Calculated properties

O vacancy with added 2 H near the interface of amorphous Al2O3 on SnO(001), located in SnO, interface 1 at a distance of 2.7 Å by HISS (remark: one site in one model; one charge is only metastable; the passivant doesn't stay bonded at the defect; includes a wider rearrangement of the stack; the same calculation in HSE06 missed its lab check) -> (+4/+3) charge transition level above the VBM of SnO -0.24 eV, (+2/+1) charge transition level above the VBM of SnO 0.95 eV, (+1/0) charge transition level above the VBM of SnO 1.43 eV
polar orthorhombic (Pca21) Hf0.5Zr0.5O2 with Pr on 6.25% of the cation sites and compensating vacancies on 1.56% of the O sites, stress-free, one quasi-random Hf15Zr15Pr2O63 cell, uniform polarization reversal with oxygen crossing the cation planes, through Pbcm by r²SCAN+rVV10 (remark: this method missed its lab check; real films switch at far lower fields) -> intrinsic coercive field from the maximum slope of the switching path, forward 16.6 MV/cm, intrinsic coercive field from the maximum slope of the switching path, backward 15.7 MV/cm